* Cu<sub>2</sub>CdGeTe<sub>2</sub>S<sub>2</sub> (C2, monoclinic): r²SCAN, without spin-orbit coupling, over all directions electron effective mass m* 0.11 m₀